DFT results

PBEsol gives a 3-atom Bi cluster on bare TiC(100) (lowest form found, unreacted with the surface) (remark: the same calculation in r2SCAN+rVV10 missed its lab check) an Eb = [n E_adatom/slab − E_cluster/slab − (n − 1) E_slab]/n of 0.52 eV, a reaction energy for cluster(N) → cluster(N−1) + isolated adatom, all adsorbed of 0.52 eV and a mean adsorption energy per atom relative to free atoms (positive = exothermic) of 3.17 eV.